amorphous InGaZnO_x (In/Ga/Zn molar ratio 5/1/6), In atom (bonded to 6 O at 2.12 to 2.52 Å), non-defective cell, melt-quench realization 1 by LAK on r2SCAN geometries (remark: such values missed their lab check, which had only other elements; a learned potential made the glass) => ¹¹⁵In nuclear quadrupole coupling constant (C_Q) -203 MHz
rutile MgF2 [P42/mnm], In on Mg's site by r2SCAN => Bader charge of the In atom in charge state +1 2.23 e, Bader charge of the In atom in charge state 0 1.66 e, Bader charge of the In atom in charge state -1 0.98 e
2H-WS2, Ge incorporated on the S sublattice by HSE06 => highest stable charge state 0.00 e, lowest stable defect charge state -2 e
α-cristobalite SiO2(101) (4.9 single silanols per nm²) with adsorbed SnCl2, molecularly adsorbed at 0.61 per nm² by HSE06-D3//r2SCAN+rVV10 (remark: the same calculation in r2SCAN+rVV10 missed its lab check) => electronic adsorption energy ΔE_ads, exothermic negative -1.15 eV
the transition state of the gas-phase oxidative addition Rh(Me-amd)(CO) + H2O → RhH(Me-amd)(OH)(CO), singlet path; Me-amd: N,N'-dimethylacetamidinate by ωB97X-D3(BJ) => length of the O-H bond being cleaved 1.53 Å, order of the breaking oxygen-hydrogen bond from Mayer analysis 0.31, bond-forming Rh···O distance 2.04 Å, Mayer bond index for the forming Rh-O bond 0.58, bond-forming Rh···H distance 1.53 Å, Mayer bond index for the forming Rh-H bond 0.75
clean Si0.5Ge0.5(001)-2×1, band of the bend of SiH bonded to two Cl and Si (the lower in wavenumber of 2 such; one mode per cell) at the reacting site after the step SiH2Cl2(g) → SiHCl2* + H* (at the two atoms of one dimer (bare Si and bare Si)), in-plane cell area of 2.5 nm² by r2SCAN+rVV10 (remark: the product may have lower forms) => harmonic vibrational wavenumber ν̃ 743 cm^-1, ν̃_harm with H replaced by ²H 579 cm^-1
the gas-phase dissociative electron attachment e⁻ + SnMeF → SnF⁻ + CH3 by r2SCAN-D4//ωB97X-D3(BJ) (remark: not checked against measurements) => thermodynamic energy threshold E_thr at 0 K 1.01 eV
clean W(110) surface, reaction HfCl4 → HfCl3* + Cl* at a full inhibitor layer of 1,2-ethanedithiol (bound by ethanedithiol → C2H4* + 2 S* + H2; 2.0 per nm²), less one molecule per cell,, 1.48 nm² supercell, gas pressure 10 Pa by transition-state theory on rev-vdW-DF2//r2SCAN+rVV10 (remark: not checked against measurements; from a constrained structure, not a true saddle; the inhibitors move aside, over an unknown barrier; with estimated vibrations) => activation energy of the reaction from the adsorbed state, from the local Arrhenius slope at 250 °C 0.23 eV, log10 of the rate constant from the adsorbed state in s⁻¹ at 250 °C 10.9, base-10 logarithm of the reverse rate coefficient in s⁻¹ at 250 °C 12.6, log10 of the gross forward rate per site in s⁻¹ at 250 °C, not corrected for the reverse reaction 4.1
SiC [P63mc], primary C recoil, 4H polytype, on one of the polytype's inequivalent sites, bonded to 4 Si, 192-atom cell at 0 K, kicked about 3° off [11-20], 36° from pointing at a bonded neighbour, on a line that passes 0.2 Å from the C atom 3.1 Å ahead, one trajectory after a recoil of 20.6 eV by r2SCAN molecular dynamics => t(E_pot,max) 59.2 fs, displacement of the primary knock-on atom from its lattice site at maximum potential energy 2.94 Å, minimum C–C distance reached in the cell 1.24 Å, minimum C–Si distance reached in the cell 1.37 Å, minimum Si–Si distance reached in the cell 2.32 Å
Ir on Pt's site beside a vacancy of S in free-standing monolayer 1T-PtS2 by dielectric-dependent range-separated hybrid r2SCAN (remark: the defect holds the carrier little better than the perfect sheet does; such values missed their lab check) => trap level Et − Ev (2−/−) 3.34 eV, trap depth Ec − Et (2−/−) -0.18 eV, ε(-1/-2) vs. vacuum -3.92 eV
CH3CHNCH3/Cu(111) by optB88-vdW//rev-vdW-DF2 (remark: the same calculation in rev-vdW-DF2 missed its lab check) => adsorbate binding energy (negative = attractive) -0.79 eV, formation energy taking CH4(g), NH3(g) and H2(g) as reference states 2.62 eV
Si(111) with 100% of its topmost atoms present as Si–H (one H each), band of the Si-H stretch of SiH bonded to three Si (5 modes per cell) at the reacting site before the step Si-H* + Hf(NEtMe)4 → Si-Hf(NEtMe)3* + HNEtMe, in-plane cell area of 1.2 nm² by r2SCAN+rVV10 (remark: not checked against measurements; this method's intensities are noisy on Si and Ge, and weak ones by twofold or more) => IR intensity per cell from the dynamic dipole normal to the surface 77 km/mol
amorphous InGaZnO4 (cooled at 270 K/ps), O atom (bonded to 1 In, 1 Ga and 2 Zn at 1.91 to 2.23 Å), defect-free, quenched sample 4 by r2SCAN (remark: such values missed their lab check; a learned potential made the glass) => electric quadrupole coupling constant C_Q of the O-17 nucleus -1.75 MHz, asymmetry parameter of the nuclear quadrupole interaction 0.87
titanium-deficient F-doped rutile TiO2 (4 O-site F and 1 Ti vacancy in 16 f.u.), lowest-energy configuration found, relaxed to zero stress, space group P1, parent rutile axes with a ≤ b by PBEsol (remark: not checked against measurements; undoped rutile TiO2 comes out much too soft; includes local shifts around the defects) => average polar displacement of Ti along a 0.014 Å, mean Ti polar displacement ⟨ub⟩ 0.029 Å, average polar shift of Ti in the c direction 0.028 Å
one Fe atom on defect-free freestanding single-layer 1T-TiS2 by r2SCAN+rVV10 (remark: not checked against measurements) => Eb for penetration through the sheet, from the landing site 1.94 eV
gaseous Ge(SiH3)4, name: tetrakis(silyl)germane by binary-encounter-Bethe (BEB) theory on Hartree-Fock orbitals with an ωB97M-V threshold (remark: not checked against measurements) => total electron ionization cross section at 10 eV 0.322 Å², total electron ionization cross section at 12 eV 1.71 Å², total electron ionization cross section at 15 eV 4.68 Å², total electron ionization cross section at 20 eV 10.2 Å², total electron ionization cross section at 30 eV 17.4 Å², total electron ionization cross section at 50 eV 21.5 Å²